DFT results

Q: What does ωB97M-V//r2SCAN+rVV10 give for the reaction Ag(Me2amd)* → Ag vacancy + Ag(Me2amd)(g) (Me2amd = N,N'-dimethylacetamidinate) at a top Ag atom (originally bonded to 4 Cl) on AgCl(100) (1.81 nm² cell) (remark: not checked against measurements; the whole slab distorted, so it may not be the real surface)?
A: The desorption energy of the etching product is 3.27 eV.

Task: estimate the rev-vdW-DF2 result for an ordered monolayer of the thiol C2H6S (R-SH → RS* + H*, R = ethyl, H* on a surface anion) on bare wurtzite ZnO(10-10) (4.47 molecules per nm², 3 per cell) (remark: this kind of calculation missed its lab check).
Answer: SAM thickness (uncoated surface's top atom to molecules' top atom, H atoms excluded) 3.8 Å